{"compound": "NbFe6Pb6", "space_group": "P6/mmm", "method": "DFT (PBE)", "density of states N(E) averaged over approximately EF ± 0.4 eV [states/eV per atom]": 0.773, "near-EF spin polarization [%]": -38.39, "maximum site-projected spin moment [Bohr magnetons]": 2.524}
{"compound": "GeS6SrTe", "space_group": "P-31m", "method": "SCAN", "remark": "doubtful", "density of states N(E) averaged over approximately EF ± 0.4 eV [states/eV per atom]": 0.606}
{"compound": "Mo3Se8Ti", "space_group": "Pmm2", "method": "PBE+D3(BJ)", "density of states N(E) averaged over approximately EF ± 0.4 eV [states/eV per atom]": 0.348}
{"compound": "Ti8C5", "space_group": "R-3m", "system": "-1.5% uniaxial strain along [0001]", "method": "DFT (PBE)", "density of states N(E) averaged over approximately EF ± 0.4 eV [states/eV per atom]": 0.505, "energy relative to the unstrained structure [meV atom⁻¹]": 2.410, "axial stress under uniaxial loading (tensile positive) [GPa]": -4.160}